When the (111) surface of diamond cubic Si in Fd-3m (15.7 Å film, hydrogen-capped) is calculated with DFT (r2SCAN), the distance between the film's outermost nuclei other than H is 13.31 Å and the shortest distance between two atoms other than H is 2.351 Å.
We ran DFT (PBE) on the (11-20) surface of SnSi2Ge3 in P3m1 (4.1 Å film, hydrogen-capped) and found that its distance between the film's outermost nuclei other than H is 2.217 Å and its shortest distance between two atoms other than H is 2.407 Å.
When wurtzite CSi(10-10) (10.6 Å film, hydrogen-capped) is calculated with DFT-LDA, the distance between the film's outermost nuclei other than H is 8.778 Å and the shortest distance between two atoms other than H is 1.859 Å.
We ran DFT (PBE) on ordered Si<sub>0.5</sub>Ge<sub>0.5</sub>(11-20) in R3m (9.9 Å film, hydrogen-capped) and found that its distance between the film's outermost nuclei other than H is 7.939 Å and its shortest distance between two atoms other than H is 2.363 Å.
When 2H-Ge(10-11) (10.9 Å film, hydrogen-capped) is calculated with DFT (PBE), the distance between the film's outermost nuclei other than H is 10.66 Å and the shortest distance between two atoms other than H is 2.467 Å.
We ran DFT (PBEsol) on ordered Sn<sub>0.5</sub>Ge<sub>0.5</sub>(0001) in R-3m (21.2 Å film, hydrogen-capped) and found that its distance between the film's outermost nuclei other than H is 18.24 Å and its shortest distance between two atoms other than H is 2.456 Å.
When ordered Sn<sub>0.25</sub>Si<sub>0.25</sub>Ge<sub>0.5</sub>(11-20) in R3m (6.2 Å film, hydrogen-capped) is calculated with DFT (PBEsol), the distance between the film's outermost nuclei other than H is 4.278 Å and the shortest distance between two atoms other than H is 2.396 Å.
When the (10-10) surface of hexagonal diamond Sn in P63/mmc (4.0 Å film, hydrogen-capped) is calculated with DFT (PBEsol), the distance between the film's outermost nuclei other than H is 1.231 Å and the shortest distance between two atoms other than H is 2.787 Å.
We ran DFT (r2SCAN) on ordered Sn<sub>0.25</sub>Si<sub>0.75</sub>(100) in P2/m (5.7 Å film, hydrogen-capped) and found that its distance between the film's outermost nuclei other than H is 4.883 Å and its shortest distance between two atoms other than H is 2.302 Å.
We ran DFT (r2SCAN) on the (10-11) surface of C in R-3 (3.9 Å film, hydrogen-capped) and found that its distance between the film's outermost nuclei other than H is 3.088 Å and its shortest distance between two atoms other than H is 1.454 Å.
When zinc-blende CSn(110) in F-43m (7.2 Å film, hydrogen-capped) is calculated with DFT (r2SCAN), the distance between the film's outermost nuclei other than H is 5.348 Å and the shortest distance between two atoms other than H is 2.164 Å.
When ordered Si<sub>0.5</sub>Ge<sub>0.25</sub>Sn<sub>0.25</sub>(11-20) in R3m (10.3 Å film, hydrogen-capped) is calculated with DFT (r2SCAN), the distance between the film's outermost nuclei other than H is 8.413 Å and the shortest distance between two atoms other than H is 2.392 Å.
When the (100) surface of SnGe3 in Pmn21 (8.4 Å film, hydrogen-capped) is calculated with DFT (PBE), the distance between the film's outermost nuclei other than H is 6.360 Å and the shortest distance between two atoms other than H is 2.468 Å.
When Ge<sub>2</sub>Si<sub>3</sub>Sn(010) in Imm2 (8.1 Å film, hydrogen-capped) is calculated with DFT (PBEsol), the distance between the film's outermost nuclei other than H is 6.148 Å and the shortest distance between two atoms other than H is 2.381 Å.